crystal; symmetry; system; theory; remark; result
α-cristobalite SiO2(101) with 4.9 single silanols per nm²; -; "surface O atom (bonded to Si, and to Y of the adsorbate; 0.2 Å below the adsorbate-free surface's top heavy atom) beside the adsorbed product of the step O-Y(MeCp)2* + O3 → O-Y(MeCp)(MeCpO3)* (earlier: Y(MeCp)3 binds at O-H and loses MeCp as MeCpH), coverage 0.61 per nm²"; r2SCAN on r2SCAN+rVV10 geometries; the product may have lower forms; "Bader atomic charge q(O) in the electronic ground state -1.55 e; Bader charge of O with the core hole (hole charge included) -0.87 e"
fluorinated (-111)-oriented surface of monoclinic-phase HfO₂ with fluorine at 18.3 atoms per square nanometre; -; one impact of a neutral 25 eV Ar atom, incident at 30° from the normal, on a line that passes 1.72 Å from F 1.0 Å above the top and 1.09 Å from Hf 0.5 Å below the top, slab at 0 K; r2SCAN+rVV10 on r2SCAN geometries; "not checked against measurements; one trajectory, not a mean"; net energy change of the relaxed slab plus any departed species at rest, relative to the pristine slab and the free projectile 0.97 eV
cubic Al-Sc compound Al₂Sc; Fd-3m; substrate-free layer, 0.36 nm thick, parallel to the (110) plane, 3 atomic planes, top and bottom surfaces terminated by aluminum; RPBE on rescaled r2SCAN geometries; -; "maximum atomic magnetic moment 0.19 Bohr magnetons; lowest site magnetic moment (largest moment taken as positive) -0.05 Bohr magnetons; net magnetic moment per 8-atom cell (sum of atomic moments) 0.35 Bohr magnetons"
hexagonal La2O3; P-3m1; C on La's site, net spin 2 μB at charge +3 and 1 μB at charge +2; HISS; "the same atoms are lower as another defect; the host itself traps this carrier about as well; this method missed its lab check"; "(2+/3+) triple donor level above the valence band 1.04 eV; (2+/3+) triple donor level below the conduction band 4.86 eV"
Cl-modified Mo(100) (2.5 Cl nm⁻² added to the bare surface); -; recoil ejection of MoCl from the surface, outward-normal kick to the whole MoCl group incl. shared ligands, 9 Mo-Mo and 1 Cl-Mo bonds to the surface, Mo 2.12 Å below the highest atom, 0.79 nm² cell, 0 K, single trajectory at 8.093 eV recoil; r2SCAN molecular dynamics; -; "restoring force on MoCl at 177.6 fs 0.77 eV/Å; restoring force on MoCl at 226.72 fs 0.44 eV/Å"
tetragonal tungsten disilicide; I4/mmm; point defect V_Si; RPBE; "the same calculation in r2SCAN missed its lab check on diffusion in compounds; may not be converged with the cell's size"; defect formation energy (effective), E_f^eff, for the on-stoichiometry crystal at 300 °C 1.72 eV
aqueous-phase [La(H₃SiO₄)(OH)(H₂O)₆]+; -; "square antiprismatic, singlet, ligand bound by 1 O, protonated at O ×3; ligand, in any protonation state: silicate"; ωB97M-V/SMD//B3LYP-D4 with no outer waters; -; "HOMO energy -10.276 eV; LUMO energy (may be a diffuse state) 0.313 eV; implicit solvation energy -525.0 kJ/mol; dipole moment about the center of mass 25.61 D"
Fe_n cluster (n = 6) adsorbed on a 1T-phase HfS₂ monolayer; -; lowest-energy structure found, unreacted with the surface; HSE06+D3(BJ)//r2SCAN+rVV10; "the same calculation in r2SCAN+rVV10 missed its lab check; rests on an intact structure that is metastable against reacting with the surface"; "Eb/n relative to isolated adatoms (positive = attractive) -0.30 eV; average binding energy per atom of the supported cluster, free-atom reference (positive = bound) 2.33 eV; ΔE of fission into supported clusters of size 4 and 2 0.68 eV"
N on Si's site with added H near the interface of SiO2 on Si0.75Ge0.25(001) strained to Si; -; Si₀.₇₅Ge₀.₂₅ side of interface 1, d = 2.4 Å; HSE06; one site in one model; "net spin magnetic moment in charge state -2 0.00 Bohr magnetons; Hirshfeld spin on the main spin-bearing atom, Si, q = -2 -0.08 Bohr magnetons"
wurtzite GaN; P63mc; Li on Ga's site next to Zn on Ga's site, charge -1, spin 1, about Cs symmetry, nucleus: Zn with 4 N at 2.00 to 2.03 Å, part of the defect, 3.29 Å from the atom with the most spin; DD-PBE0 on HSE06 geometries; -; "CQ(⁶⁷Zn) 12.7 MHz; Voronoi spin population of the atom 0.022 electrons"
hydroxylated beta-Ga₂O₃ (010) surface with 5.8 terminal and 5.8 bridging OH groups per square nanometre; -; "reaction O-In(acac)2* + H2O → O-In(OH)(acac)* + Hacac (co-reactant's ligand exchange; following O-H* + In(acac)3 → O-In(acac)2* + Hacac; the grafted In is bonded to one O and two OH of the surface), 1.37 nm² supercell"; transition-state theory on HSE06-D3(BJ)//r2SCAN+rVV10; "r2SCAN+rVV10 missed its lab check on barriers; a higher saddle may lie on the way; a lower path may exist; the barrier may be largely the molecule's release from another site; the reference surface relaxed to a lower form"; "log10 of the number of barrier crossings per second per free site from the gas at 1 Torr, 100 °C -9.4; log10 of the number of barrier crossings per second per free site from the gas at 1 Torr, 200 °C -7.1; log10 of the number of barrier crossings per second per free site from the gas at 1 Torr, 300 °C -5.5; log10 of the number of barrier crossings per second per free site from the gas at 1 Torr, 400 °C -4.5; log10 k (s⁻¹) for barrier crossing from the adsorbed state, 100 °C -8.6; log10 k (s⁻¹) for barrier crossing from the adsorbed state, 200 °C -4.1"
an O vacancy with added 2 H near the interface of amorphous ZrO2 on amorphous SiO2; -; 1.2 Å into the amorphous ZrO2 from interface 1; r²SCAN; "one site in one model; not checked against measurements"; H binding energy, positive when bound, referenced to 2 separate H_i 4.6 Å into a-ZrO₂, EF at the CBM of a-ZrO₂ 0.33 eV
tetragonal dititanium nitride; P4₂/mnm; point defect Bᵢ, a further low-energy position, kick-out configuration with B in place of N and host N off its regular sites, B neighboring 6 Ti and lying 0.04 Å off the closest ideal N site; r2SCAN+rVV10 on rescaled r2SCAN geometries; not checked against measurements; ΔE without ZPE vs. the lowest-energy r2SCAN site (B next to 6 Ti and 2 N) 0.07 eV
amorphous ternary oxide containing gallium and zinc in a mole ratio of 1 to 1; -; "O atom (bonded to 1 Ga and 2 Zn; 3.11 Å from the defect) at an O vacancy with one H 4.0 Å away (charge -1; as H on metal; the missing O was bonded to 2 Ga and 2 Zn; the metals nearest to the vacant site are Ga at 1.3 Å, Zn at 1.8 Å, Zn at 2.1 Å, Zn at 3.2 Å and Zn at 3.4 Å)"; r²SCAN; "not checked against measurements; a learned potential made the glass; metals trap two of the electrons; without the cell's charged background, about 0.2 eV higher per unit of positive charge; with the core hole its sign may differ"; "initial-state O 1s core-level shift (CLS) from the mean O binding energy in the defect-free film -0.47 eV; initial-state O 1s core-level binding energy shift relative to the same atom in the defect-free structure 0.07 eV"
vapor-phase ligand metathesis of TaBr₅ with BCl₃ giving TaBr₄Cl and BBrCl₂; -; -; r2SCAN-D4//ωB97X-D3(BJ); not checked against measurements; 298 K enthalpy of the transition structure for elementary step 2 of 2 on the singlet PES relative to infinitely separated reactants 14.3 kJ/mol
amorphous indium gallium zinc oxide with an atomic ratio of In:Ga:Zn = 2:1:2; -; "O atom (bonded to 1 In, 1 Ga and 2 Zn; 3.05 Å from the defect) at interstitial H (charge -1; as H on metal; nearest metals Zn at 1.6 Å, In at 2.1 Å, In at 2.6 Å, In at 3.0 Å and In at 3.4 Å)"; LAK on r2SCAN geometries; "such values missed their lab check; a learned potential made the glass; usually not the lowest form at this charge"; ¹⁷O quadrupolar coupling constant C_Q 1.96 MHz
cubic yttrium oxide; Ia-3; nearest-neighbor Ge_Y–Ge_Y pair, charge state +2, at the Y site coordinated by 6 O at 2.25–2.33 Å; r²SCAN; -; "Bader atomic charge at a single O site (distance to defect centre: 1.4 Å) -1.38 e; Bader atomic charge at a single O site (distance to defect centre: 1.5 Å) -1.36 e; Bader atomic charge at a single O site (distance to defect centre: 2.5 Å) -1.38 e; Bader atomic charge at a single O site (distance to defect centre: 2.6 Å) -1.39 e; average partial charge from Bader analysis of 2 oxygen atoms 2.7 Å away from the defect center -1.40 e; average partial charge from Bader analysis of 2 yttrium atoms 3.1 Å away from the defect center 2.23 e"
lone NH₃ molecule on free-standing 2D h-BN with an 16-atom vacancy of four rings in a pyrene arrangement, the pore rim of 10 atoms each carrying one H; -; the defect, once relaxed, is different on its two sides, one of which is termed upper; RPBE-D3(0) on r2SCAN+rVV10 geometries; "r2SCAN+rVV10 missed its lab check on the few such cases measured; partly strain, at r2SCAN+rVV10's lattice constant; only a gas that has settled in a well meets a barrier"; permeation transition-state energy relative to the gas phase -0.29 eV
amorphous indium gallium zinc oxide with an atomic ratio of In:Ga:Zn = 3:1:2; -; "In atom (neighbours O at 2.04, 2.08, 2.18, 2.22 and 2.28 Å; nearest metal Zn at 3.14 Å; 2.27 Å from the defect) at an O vacancy (charge +2; the missing O was bonded to 4 In; nearest metals In at 2.3 Å, In at 2.4 Å, In at 2.5 Å, In at 2.6 Å and Ga at 3.5 Å)"; HSE06 on r2SCAN geometries; "such values missed their lab check, which had only other elements; a learned potential made the glass"; "¹¹⁵In quadrupole coupling C_Q (eQV_zz/h) 332 MHz; asymmetry parameter of the nuclear quadrupole interaction 0.68"
the aqueous oxidation of the Si-Ge bond of SiH(GeH3)(OH)-GeH3 (a cluster model of SiGe) by ClO⁻; -; 3 further explicit waters, etchant at 1 mol/L, one-step oxidation; PBE0-D3(BJ)/SMD//B3LYP-D4; "this method missed its lab check; only the oxidant's O transfer was searched, and its Cl transfer may be much faster; ωB97M-V's barriers for Ge and SiGe are far above those from measured etch rates"; "activation free energy at 25 °C (largest rise from the reactants or any earlier minimum) 45.3 kJ/mol; log10 of the Eyring rate constant per bond (s⁻¹) at 25 °C and 1 M etchant 4.9"
Mg on Ga's site with added H near the interface of SiO2 on the polar faces of GaN; -; 3.5 Å from the SiO₂/Ga-face GaN(0001) interface (interface 1), on the GaN side; r²SCAN; "one site in one model; not checked against measurements"; "binding energy relative to an isolated H atom (positive if bound) with the Fermi level at the valence band maximum of GaN 3.42 eV; binding energy relative to an isolated H atom with the Fermi level at midgap of GaN (positive = bound) 2.24 eV; binding energy relative to an isolated H atom with the Fermi level at the conduction band minimum of GaN (positive = bound) 1.06 eV"
a Ga vacancy near the interface of HfO2 on GaN(0001); -; 0.9 Å into the GaN from interface 1, the Ga face, (0001), of GaN against HfO2, at a site bonded to 3 N + 1 O; r²SCAN; "one site in one model; the same calculation in HSE06 missed its lab check"; energy of the -2/-3 transition level relative to the valence-band edge of GaN 1.58 eV
polar o-HfO₂ with 6.25% of the cations replaced by La and 1.56% of the O sites left vacant as compensation; -; +3% biaxially strained (001) film, disorder represented by a single Hf₃₀La₂O₆₃ SQS, concerted polarization flip via Pbcm as the oxygens pass between cations from one side of their plane to the other; PBEsol; "the same calculation in r2SCAN+rVV10 missed its lab check; real films switch at far lower fields"; "intrinsic coercive field for forward switching, from the steepest slope of the energy path 16.2 MV/cm; intrinsic coercive field for backward switching, from the steepest slope of the energy path 16.3 MV/cm"
Ti on the Al sublattice at the Σ7 (321)[-111] symmetric tilt GB of CsCl-ordered RuAl; -; one solute per 1.00 nm² of boundary area; r²SCAN; not checked against measurements; energy change on moving the solute from a substitutional site in bulk RuAl to the most stable segregation site 0.03 eV
wurtzite AlN with Be on 4.17% of the cation sites and Ti on 4.17% of the cation sites; -; stress-free, one quasi-random Al44Be2Ti2N48 cell; r2SCAN+rVV10; -; "mean Z* of N normal to the c axis -2.55 e; average Born effective charge of N along the c axis -2.73 e"
reaction Sc(MeCp)3* → Sc(MeCp)2* + (MeCp)* on Al/Sc-terminated Al3Sc(111) precovered with 6.9 CH3 per nm²; -; supercell area of 2.03 nm²; rev-vdW-DF2; "this method missed its lab check on clean surfaces' barriers; only an estimate, as no saddle converged; it binds differently on the clean surface; the clean surface's value is doubtful"; difference in gas-referenced transition-state energy between the covered and clean surfaces (covered − clean) 2.21 eV
amorphous ternary oxide containing indium and gallium in a mole ratio of 1 to 2; -; O atom (bonded to 2 In and 1 Ga at 1.87 to 2.11 Å), non-defective cell, melt-quench realization 8; r2SCAN with semicore states; "such values missed their lab check; a learned potential made the glass"; ¹⁷O quadrupolar coupling constant C_Q 5.42 MHz
Al/Cu-terminated θ-CuAl₂(101) slab with adsorbed NH₂; -; supercell area of 1.41 nm²; rev-vdW-DF2; "at best metastable in rev-vdW-DF2; may be far too high, as forms that rebuild the surface were set aside"; "surface work function at 11.4 adsorbates/nm² 2.15 eV; Δq_Bader per adsorbate (mean, negative for electron gain) at 11.4 nm⁻² -0.82 e; surface work function at 12.8 adsorbates/nm² 2.32 eV"
clean CoSi₂(111) surface with Si–Co–Si trilayer termination; -; "F atom (bonded to Ta; one of 3 alike) of intact adsorbed TaF5, coverage = 0.91/nm2"; RPBE ΔSCF on r2SCAN+rVV10 geometries; "its lab check passed, but had no case like this; partly dissociated, with a bond stretched by over 18%"; F 1s core-level binding energy relative to EF (calibrated against one experimental peak) 684.92 eV
a free-standing (100) film of 6 cation layers cut from polar orthorhombic (Pca21) ZrO2; -; polar axis c, 1×2 cell, bare, doped with 1 Zn for Zr and 1 O vacancy per 51 Å² cell, dopants in the outermost cation layer; r2SCAN+rVV10; "not checked against measurements; the k-mesh can miss a band edge"; "ionization energy of the surface near the dopants 7.57 eV; ionisation energy of the far face 7.51 eV; E_vac − E_CBM at the surface near the dopants 3.63 eV; EA (far face) 3.56 eV; calculated energy gap (counting any surface states) 4.0 eV"
the gas-phase protolysis Pt(MeCp)(CH3)F2 + HF → Pt(MeCp)F3 + CH4; -; -; transition-state theory with Eckart tunneling on r2SCAN-D4//ωB97X-D3(BJ); the same calculation in ωB97M-V missed its lab check on rates; "log10 k_HPL at 100 °C (k in cm³/molecule/s) -30.5; log10 k_HPL at 200 °C (k in cm³/molecule/s) -26.8; log10 k_HPL at 300 °C (k in cm³/molecule/s) -24.4; log10 k_HPL at 400 °C (k in cm³/molecule/s) -22.7"
HfSiO4 on Si(001); -; "O atom (bonded to 2 Si at 1.67 to 1.68 Å with an angle of 139°; 1.7 Å from the defect's centre; at the interface) at a Si dangling bond (backed by two Si and one O) (charge 0; spin moment 1 μB; 0.7 Å into the Si from the interface) in a stack"; PBEsol ΔSCF on HSE06 geometries; "atoms' shifts narrowly missed their lab check; one small model of the interface; the mean of any spin-split line"; ΔBE (O 1s, same atom, with defect minus without) -0.09 eV